DFT results

- trigonal InB5P4As2 (P3m1, No. 156): r2SCAN (remark: without LO-TO splitting) highest zone-center phonon frequency 790 cm⁻¹
- orthorhombic FeAu3 (Pmmn, No. 59): PET-OMat-S (machine-learned potential) formation energy 0.10 eV per atom
- Al3NAs2 (P3m1): HSE06 volume 18.3 Å³ per atom
- monoclinic BaSrBi10 (C2/m, No. 12), +2.25% shear, axes [010] and [100]: PBEsol calculated band gap 0.00 eV
- monoclinic AlIn3Si2S2 (C2, No. 5): evGW@r2SCAN calculated band gap 1.79 eV
- trigonal silver aluminium selenide (AgAlSe2) (P3m1, No. 156), under uniaxial strain of +0.75% in the [1-100] direction: HSE06 lattice constant a 3.741 Å, lattice constant c 7.136 Å, density 5.651 g/cm³, mean distance to the nearest neighbour 2.548 Å, shortest distance from Al to its first shell of neighbours 2.516 Å, longest distance from Al to its first shell of neighbours 2.636 Å [experiment: unstrained AgAlSe2 (chalcopyrite, I-42d): density = 5.07 g/cm³ (X-ray)]
- chalcopyrite silver indium telluride: r2SCAN bulk modulus 44 GPa [experiment: bulk modulus = 29.6 GPa (chalcopyrite)]
- Cs3NaMoWO8 (P3m1): r2SCAN volume 20.6 Å³ per atom
- AgCNS (C2/c): PBEsol static dielectric constant 13.1
- cubic YScIrZn (F-43m, No. 216): HSE06 lowest optical phonon at the zone centre (negative if imaginary) 80.97 cm⁻¹
- BaCu4Sb2 (Cmmm): r2SCAN (remark: without LO-TO splitting) highest zone-center phonon frequency 225 cm⁻¹
- monoclinic TiNb3S8 (C2/m, No. 12): rVV10 density of states within about 0.4 eV of the Fermi level 0.547 states/eV per atom, shear modulus (Hill average) 30.56 GPa, Young's modulus (Hill average) 75.22 GPa, Poisson's ratio (Hill average) 0.231
- Mg3BN3 (P63/m), at 9 GPa: PBEsol lowest optical phonon at the zone centre (negative if imaginary) 248.2 cm⁻¹, mean lattice thermal conductivity at 300 K 23.23 W/(m K), lattice thermal conductivity across the c axis at 300 K 22.48 W/(m K), lattice thermal conductivity along the c axis at 300 K 24.73 W/(m K), mean lattice thermal conductivity at 300 K with a single isotope of each element 24.18 W/(m K)
- tetragonal Nb3Ni2 (I4/mmm, No. 139): LDA density of states within about 0.2 eV of the Fermi level 0.941 states/eV per atom
- trigonal In2GaAl3Sb6 (P31m, No. 157): WC calculated band gap 0.40 eV
- O1-nickel dioxide, under uniaxial strain of -1.6% in the [1-100] direction: HSE06+D3 lowest optical phonon at the zone centre (negative if imaginary) 575.1 cm⁻¹